We ran HSE06+BSE on C6H3I3 (C2/c) and found that its lowest direct exciton binding energy is 1.502 eV. When magnesium germanium nitride (MgGeN2) (Cm) is calculated with DFT (r2SCAN), the electron effective mass m* is 0.23 m0.